Ti₃CN₂ (C2/m), point defect Nb_Ti (site 1 of 2), 1 in every 15 substituted by GGA-PBEsol => density of states within about 0.4 eV of the Fermi level 0.346 states/eV per atom
SnSi4Ge5 (Cm) by LAK => density of states within about 0.4 eV of the Fermi level 0.028 states/eV per atom